Within r²SCAN+rVV10, SnIn2Te (I-42d, #122) (elements: metals) is found to have a lowest E_f (antisite pair) of 0.52 eV. BeAg2SiTe4 (I-4, #82) was studied in r²SCAN, where its lowest E_f (antisite pair) equals 0.81 eV. Pt3Fe5 (Cmmm, #65) was studied in r²SCAN, where its lowest E_f (antisite pair) equals 0.14 eV. Within r²SCAN, terbium trialuminide (R-3m, #166) is found to have a lowest E_f (antisite pair) of 3.36 eV. Within r²SCAN, Al2MgAs2 (R-3m, #166) is found to have a lowest E_f (antisite pair) of 1.58 eV. Within HSE06, ZrCa4N4 (P-1, #2) is found to have a lowest E_f (antisite pair) of 1.51 eV. Within r²SCAN+rVV10, InSbS (C2/m) is found to have a lowest E_f (antisite pair) of 1.58 eV. sodium triniobate (P21/c, #14) was studied in r²SCAN, where its lowest E_f (antisite pair) equals 1.70 eV. Within r²SCAN, GaCo2Zr2 (P4/mbm, #127) (elements: metals) is found to have a lowest E_f (antisite pair) of 0.82 eV. AlNi4 (I4/m, #87) was studied in r²SCAN, where its lowest E_f (antisite pair) equals 0.36 eV. Within r²SCAN, Nd2Ga2Sb (R-3m) (elements: metals) is found to have a lowest E_f (antisite pair) of 2.01 eV. Heusler Ni2MnGe (Fm-3m) was studied in r²SCAN, where its lowest E_f (antisite pair) equals 0.76 eV. hexagonal InSc3 (P63/mmc, #194) was studied in r²SCAN, where its lowest E_f (antisite pair) equals 1.67 eV. Within r²SCAN, ScAsTe (Pnma, #62) (elements: metals) is found to have a lowest E_f (antisite pair) of 1.88 eV. Ti2GeN (P63/mmc) was studied in r²SCAN, where its lowest E_f (antisite pair) equals 4.78 eV. Within r²SCAN, Li2CdSnS4 (Pmn21) is found to have a lowest E_f (antisite pair) of 0.28 eV. silver indium molybdate (C2, #5) was studied in HSE06, where its lowest E_f (antisite pair) equals -0.96 eV. ScTe5 (Cmcm, #63) was studied in r²SCAN, where its lowest E_f (antisite pair) equals 1.61 eV. Within r²SCAN+rVV10, MnCu2Te3 (P21/m, #11) is found to have a lowest E_f (antisite pair) of 0.71 eV. Al2CuLiS4 (I-4, #82) was studied in r²SCAN, where its lowest E_f (antisite pair) equals -0.01 eV. Rh2Si (Pnma, #62) was studied in r²SCAN, where its lowest E_f (antisite pair) equals 3.23 eV. Within r²SCAN, Cu2SnSe2S (Cmc21) is found to have a lowest E_f (antisite pair) of 1.09 eV. Within r²SCAN, Rh13Ni2 (P-1, #2) is found to have a lowest E_f (antisite pair) of 0.00 eV. Pd8Fe3 (C2/m, #12) was studied in r²SCAN, where its lowest E_f (antisite pair) equals 0.19 eV.